First-principles data

Calculations on polar orthorhombic (Pca21) ZrO2 with Ge on 6.25% of the cation sites (clamped to the polar phase's (001) plane at +1% biaxial strain, in its own lowest orientation, one quasi-random Zr30Ge2O64 cell) with r2SCAN+rVV10 yield a Bader charge of Ge (average) of 2.52 e, a Bader charge of Zr (average) of 2.69 e and a Bader charge of O (average) of -1.34 e.